DFT results

Formula	Symmetry	Case	Method	Remark	Result
amorphous HfO2 surface with an initial OH density of 6.7 nm⁻², after uptake of 1.7 HF nm⁻²	-	removal of one surface atom as H2O(g), cell area 1.20 nm²	r2SCAN+rVV10	not checked against measurements; a rebuilt layer, which a real surface needn't reach; an upper bound; one patch of a glass that a learned potential made	E_removal (easiest site found, any ligands from the surface) 1.61 eV
amorphous InGaZnO4 (cooled at 270 K/ps)	-	O atom (bonded to 2 In, 1 Ga and 1 Zn; 3.35 Å from the defect) at an O vacancy (charge +2; the missing O was bonded to 1 In, 1 Ga and 1 Zn; nearest metals Zn at 2.0 Å, In at 2.3 Å, Ga at 2.5 Å, Zn at 3.1 Å and In at 3.3 Å)	LAK on r2SCAN geometries	such values missed their lab check; a learned potential made the glass; the sign means little, as η is near 1	C_Q(¹⁷O) 0.86 MHz
cubic Zr3Al	No. 221	Cl substituting for Zr in an off-center position	LAK + defect scattering theory	not checked against measurements	Δρ_0/c in the dilute limit 40.4 μΩ cm per at.%
β-Si3N4(0001) with 6.0 NH2 and 6.0 NH per nm²	-	band of the antisymmetric Mo-Cl stretch of Cl bonded to Mo (mixed with the skeletal bend at Mo bonded to four Cl and N; one mode per cell) at the reacting site before the step N-MoCl4* + NH3 → N-MoCl3(NH2)* + HCl (earlier: MoCl5 binds at N-H and loses Cl as HCl; one surface proton had also moved), 1.5 nm² cell	rev-vdW-DF2	such values missed their lab check in r2SCAN+rVV10; less sure, as it couples to atoms that were held	harmonic frequency 370 cm-1
MoO2Cl2 on the bare RuAl(110) surface	-	associative (non-dissociative) adsorption at 1.00 nm⁻²	r2SCAN+rVV10	partly dissociated, with a bond stretched by over 18%; at best metastable, as a reacted form is lower in r2SCAN+rVV10	min. d(Mo–Al), adsorbate Mo to surface Al 2.94 Å; min. d(Mo–Ru), adsorbate Mo to surface Ru 2.50 Å; min. d(Cl–Ru), adsorbate Cl to surface Ru 2.41 Å; min. d(Cl–Al), adsorbate Cl to surface Al 2.46 Å; min. d(O–Ru), adsorbate O to surface Ru 2.10 Å; min. d(O–Al), adsorbate O to surface Al 1.88 Å
a-SiO2 with 4.1 OH/nm²	-	reaction O-H* + SiH3(NMe2) → O-SiH3* + HNMe2 (first ligand exchange), surface supercell of 1.45 nm²	r2SCAN+rVV10	one patch of a glass that a learned potential made	ZPE correction to the activation barrier, relative to the adsorbed state -0.02 eV; ZPE correction to the transition state energy, referenced to the separated reactants 0.04 eV; zero-point correction to E_ads before reaction 0.06 eV; ΔE_ZPE of the overall reaction, from separated reactants to separated products 0.02 eV
amorphous InGaO_x (In/Ga = 2/1)	-	In atom (bonded to 6 O; 3.08 Å from the defect) at an O vacancy holding one H (charge +1; as H on metal; the missing O was bonded to 1 In and 2 Ga; nearest metals Ga at 2.1 Å, Ga at 2.5 Å, In at 3.1 Å, Ga at 3.2 Å and Ga at 3.6 Å)	LAK on r2SCAN geometries	such values missed their lab check, which had only other elements; a learned potential made the glass	¹¹⁵In quadrupole coupling C_Q (eQV_zz/h) 268 MHz
amorphous GaZnO_x (Ga/Zn = 1/5)	-	Ga atom (neighbours O at 1.80, 1.81 and 1.87 Å; nearest metal Ga at 2.67 Å; 1.4 Å from the defect) at an O vacancy (charge +1; the missing O was bonded to 2 Ga and 1 Zn; nearest metals Ga at 1.4 Å, Ga at 1.7 Å, Zn at 2.6 Å, Zn at 3.1 Å and Zn at 3.2 Å)	HSE06 on r2SCAN geometries	a learned potential made the glass; the structure isn't a minimum in HSE06; this form is never the stable one in HSE06	l = 0 component of the spin population in the atom's PAW augmentation sphere 0.037 electrons; p-projected spin density integrated over the atomic PAW sphere 0.086 electrons; n_d↑ − n_d↓ in the atom's PAW sphere 0.018 electrons
dissociation step *CH3CCHC(CH3)O → *CH3C(CH)O + *CH3C on the (110) facet of CoAl terminated by both Al and Co	-	-	r2SCAN+rVV10//rev-vdW-DF2	the same calculation in rev-vdW-DF2 missed its lab check; the slab's lower magnetic state isn't used	activation energy (E_a) relative to the adsorbed reactant state 0.47 eV
amorphous phase of In-Ga-Zn-O with 10:1:1 cation stoichiometry	-	In atom (with a share of the trapped electrons; neighbours O at 2.12, 2.19, 2.20, 2.23 and 2.29 Å; nearest metal Zn at 3.06 Å; 2.15 Å from the defect) at an O vacancy (charge 0; the missing O was bonded to 2 In and 1 Ga; nearest metals Ga at 1.8 Å, In at 2.1 Å, In at 2.6 Å, In at 3.1 Å and In at 3.2 Å)	r2SCAN ΔSCF	not checked against measurements; a learned potential made the glass; it may ionize in a larger cell	ΔE_B(In 3d) with respect to the pristine-film In average -0.39 eV
the aqueous cleavage of the Si-O bond of SiF3-OSi(OH)F2 (a cluster model of SiO2) by HF with H3O⁺	-	3 further explicit waters, etchant at 1 mol/L, its parts already together, associative path	ωB97M-V/C-PCM//B3LYP-D4	this method missed its lab check	free energy of the pre-reaction complex with respect to the isolated reactants at 25 °C 39.8 kJ/mol; first transition-state free energy referenced to the reactants at infinite separation (silicon–fluorine bond formation, 25 °C) 57.7 kJ/mol; free-energy difference at 25 °C (first intermediate, an adduct, minus separated reactants) 42.9 kJ/mol; ΔG of TS2 vs. separated reactants (Si–O formation, 25 °C) 54.7 kJ/mol; Gibbs free energy of the second intermediate (adduct) relative to the separated reactants at 25 °C 49.3 kJ/mol; relative Gibbs energy of intermediate 3 (adduct, 25 °C, separated reactants = 0) 46.8 kJ/mol
V_O in a-In-Ga-O (In:Ga = 1:5)	-	simulation cell of 180 atoms, sample ID 8, Fermi level at the conduction band bottom, energies vs. ½O2	HSE06 (relaxed in HSE06)	a learned potential made the glass; not checked against measurements	formation energy of the energetically most favourable site, charge +2 2.64 eV; formation energy of the energetically most favourable site, charge 0 2.68 eV
the gas-phase dissociative electron attachment e⁻ + CHClBr2 → CHClBr⁻ + Br	-	-	CCSD(T)//ωB97X-D3(BJ)	not checked against measurements	0 K thermochemical threshold energy 0.94 eV
Zr-alloyed anatase TiO2 with 1 Zr on the Ti sublattice per 8 formula units	-	(001) film at +2% biaxial strain, space group P2, the ideal anatase cell's axes a ≤ b	DFT (LDA)	not checked against measurements	a-axis length 3.844 Å; unit cell parameter b 3.844 Å; lattice parameter c 9.368 Å; V_cell/Z 34.60 Å³; largest deviation of α, β or γ from 90° 0.2 deg
amorphous phase of In-Ga-Zn-O with 1:1:2 cation stoichiometry	-	Ga atom (bonded to 3 O and 1 H; to 4 O without the defect; 1.76 Å from the defect) at an O vacancy holding one H (charge +1; as H on metal; the missing O was bonded to 2 Ga and 1 Zn; nearest metals Ga at 1.8 Å, Ga at 2.1 Å, Ga at 3.2 Å, Zn at 3.4 Å and Zn at 3.4 Å)	DFT (r2SCAN)	such values missed their lab check; a learned potential made the glass; includes a lasting rearrangement of the glass	⁷¹Ga quadrupolar coupling constant C_Q 24.7 MHz; η (EFG) 0.84
the reaction CO* → C* + O* on Ni/Si-terminated NiSi(111) precovered with 13.0 Si per nm²	-	1.16 nm² cell	RPBE//rev-vdW-DF2	the surface itself rearranges; the clean surface was searched harder than the layer	difference in gas-referenced transition-state energy between the covered and clean surfaces (covered − clean) 0.40 eV
Ni at the Σ5 (310)[001] symmetric tilt grain boundary in fcc Rh	-	taking the place of rhodium atoms, 1.09 solute atoms per square nanometre	LDA + Landauer transport	the same calculation in r2SCAN missed its lab check on pure metals' clean boundaries; what a magnetic solute adds depends strongly on the functional; the functionals differ on the solute's moment; may not be converged; its magnetic state is unsure	excess specific resistance relative to the clean boundary -0.008 fΩ m²; resistance-area product 0.534 fΩ m²; mean electron reflection probability 55.7 %; area-normalized Landauer conductance 1.043 ×10¹⁵ S/m²
F⁻-induced Si–N bond scission in Si(NHSiH3)F2-NHSiH3 (a cluster representing silicon nitride) in water	-	3 additional explicit H₂O, etchant at 1 mol L⁻¹, associative reaction path	ωB97M-V/SMD//B3LYP-D4	this method missed its lab check; ωB97M-V's Si-N barriers are far below those from measured etch rates	gas-phase electronic energy term in the Gibbs free energy barrier ΔG‡ at 25 °C 50.0 kJ/mol; implicit solvation term in ΔG‡ (25 °C) 17.1 kJ/mol; ZPE contribution to ΔG‡ at 25 °C -2.7 kJ/mol; thermal enthalpy part of the Gibbs energy barrier at 25 °C -1.3 kJ/mol; entropic barrier −TΔS‡ at 25 °C 0.2 kJ/mol
Hf0.5Zr0.5O2 in the polar orthorhombic Pca2_1 structure with Gd replacing 12.5% and Ti replacing 6.25% of the cations, charge-balanced by vacancies on 3.12% of the O sites	-	no applied stress, one SQS realization with cell contents Hf13Zr13Gd4Ti2O62	DFT-PBEsol	not checked against measurements; the polar phase is strongly distorted	K_VRH 203 GPa; shear modulus (Voigt–Reuss–Hill average) 87 GPa
P4mm BaTiO3(001) ferroelectric capacitor with SrO-terminated SrRuO3(001) top and bottom electrodes in short circuit	-	25 cation planes thick, ending in TiO2, cubic perovskite SrRuO3 strained to fit the film, abrupt single-domain model, planes counted from the interface that the polarization points away from	r2SCAN+rVV10	not checked against measurements	out-of-plane polar cation–anion displacement δ_z in cation plane 7 0.11 Å; out-of-plane polar cation–anion displacement δ_z in cation plane 8 0.09 Å; out-of-plane polar cation–anion displacement δ_z in cation plane 9 0.11 Å; out-of-plane polar cation–anion displacement δ_z in cation plane 10 0.09 Å; out-of-plane polar cation–anion displacement δ_z in cation plane 11 0.11 Å; out-of-plane polar cation–anion displacement δ_z in cation plane 12 0.09 Å
gas-phase reaction RhCp(CO)(PMe3) → RhCp(PMe3) + CO	-	-	PBE0-D3(BJ)	-	initial-state Rh-C bond length for the ligand that is lost 1.810 Å; Wiberg-Mayer bond order to the leaving group (total) 1.19; compliance-based force constant of the bond that breaks 388 N/m; q_Bader(leaving ligand) in the reactant -0.26 e; vertical bond dissociation energy, electronic energy only 282 kJ/mol
gas-phase dissociative ionization e⁻ + SiH3(StBu) → SiH2(StBu)⁺ + H + 2 e⁻	-	-	CCSD(T)//ωB97X-D3(BJ)	not checked against measurements	0 K thermochemical threshold energy 10.46 eV
O-site N dopant in amorphous InGaZnO (In/Ga/Zn = 1/1/4)	-	first shell of the O site before the defect is introduced: Ga at 1.82 Å, Zn at 1.89 and 1.92 Å	HSE06 (relaxed in HSE06)	a learned potential made the glass; not checked against measurements, and a related check on crystals missed; the RPA puts such levels lower in energy; one site in one model	(+/−) thermodynamic transition level below the conduction band edge 0.82 eV
an isolated pair of neutral Rb and Lu atoms	-	lowest electronic state found, head-on collision, by centre-of-mass energy	scalar-relativistic ωB97M-V	not checked against measurements	minimum approach distance at an energy of 1000 eV 0.683 Å; minimum approach distance at an energy of 3000 eV 0.505 Å